According to HSE06, the F(O)–F(i) complex in monoclinic ZrO2 (charge +1, spin 1/2, on the O site with 3 Zr at a mean 2.09 Å, about C1 symmetry, nucleus: F with 1 O at 2.09 Å, 3 Zr at 2.18 to 2.63 Å and 1 F at 2.24 Å, part of the defect, 2.09 Å from the atom with the most spin) (remark: in a test radical the isotropic part was over 25% off the all-electron value) has a principal ¹⁹F hyperfine value (smallest in size) of 16.0 MHz, a principal ¹⁹F hyperfine value (middle in size) of 18.4 MHz, a principal ¹⁹F hyperfine value (largest in size) of 791 MHz and a core-polarization part of the isotropic ¹⁹F hyperfine coupling of -184 MHz. According to r²SCAN+rVV10, an O atom (in C4H10GaO3; bonded to 2 O; accepting an H bond from O) of the adsorbed product of the step O-GaEt2* + O3 → O-GaEt(CH2CH2-OOOH)* (earlier: GaEt3 binds at O-H and loses Et as C2H6) on hydroxyl-terminated beta-Ga2O3 (010) surface carrying 5.8 OH/nm² at terminal sites and 5.8 OH/nm² at bridging sites (areal coverage of 0.73 per square nanometer) (remark: the product may have lower forms) has a shortest bond length O-O of 1.41 Å, a longest bond length O-O of 1.46 Å, a hydrogen-bond length from H to its acceptor (accepted from O) of 1.91 Å and a height above the adsorbate-free surface's top heavy atom of 0.7 Å. According to rev-vdW-DF2 + harmonic transition-state theory, inward diffusion of B at the Ni-terminated δ-Ni2Si(100) surface (axes b < a < c, 1.9 B atoms/nm², from its most stable site up to 2.15 Å deep to that 2.15 to 4.3 Å deep) (remark: not checked against measurements; a whole plane shifted sideways, so it may depend on the slab's size) has a log10 of the rate constant in s⁻¹ (200 °C) of -10.6, a log10 of the rate constant in s⁻¹ (300 °C) of -6.5 and a log10 of the rate constant in s⁻¹ (400 °C) of -3.6. At the DD-r²SCAN level, the P(Si)–O(i) complex in β-Si3N4 (μ_tot(q = 0) = 1 μB, μ_tot(q = -1) = 0 μB) (remark: it has rearranged away from the named sites; such barriers missed their lab check, and real ones can be far lower) shows a Marcus capture barrier (hole capture at charge -1) of 0.42 eV. At the G0W0@ωB97X-D3(BJ)//ωB97X-D3(BJ) level, gaseous Hf(OEt)2 (name: diethoxohafnium) (remark: not checked against measurements) shows a binding energy of occupied level 13 (counted from the highest, with levels of like energy grouped) of 20.5 eV, a binding energy of occupied level 14 (counted from the highest, with levels of like energy grouped) of 24.0 eV and a binding energy of occupied level 15 (counted from the highest, with levels of like energy grouped) of 30.2 eV. According to harmonic transition-state theory on optB88-vdW//rev-vdW-DF2, *Mo(NH2)Br3 + *H → *Mo(NH2)Br2 + *HBr over Mo/N-terminated β-phase Mo2N(001) (remark: the same calculation in rev-vdW-DF2 missed its lab check on barriers; the path's real top is probably higher; only an estimate, as no saddle converged) has a log10 of the forward rate constant in s⁻¹ (200 °C, per site at unit coverages) of -14.7, a log10 of the forward rate constant in s⁻¹ (300 °C, per site at unit coverages) of -10.0, a log10 of the forward rate constant in s⁻¹ (400 °C, per site at unit coverages) of -6.8 and a log10 of the backward rate constant in s⁻¹ (300 °C, per site at unit coverages) of 8.0. According to HSE06-D3(BJ)//r²SCAN+rVV10, a neutral Ge atom on Ga's site in clean GaAs(111)B-2×2 (1.66 nm² cell) (remark: r2SCAN+rVV10 missed its lab check; a structure isn't fully relaxed; includes a rearrangement of the surface) has a segregation energy from the sixth atomic layer to the fourth atomic layer (negative if favourable) of -0.05 eV. According to optB86b-vdW, a bilayer of MoSiGeN4 (N-Ge-N-Mo-N-Si-N from the bottom) on MoSi2N4 midway between AbBcBbA BaAcAaB and AbBcBbA CbBaBbC stacking (site letters run upward, cations lowercase and anions uppercase, layers constrained to equal in-plane lattice constants) (remark: not checked against measurements) has an energy relative to AbBcBbA BaAcAaB stacking of 29.91 meV per unit cell, an interlayer spacing between the facing atomic planes of 3.024 Å and an electrostatic potential step (vacuum above minus below) of 573.0 mV.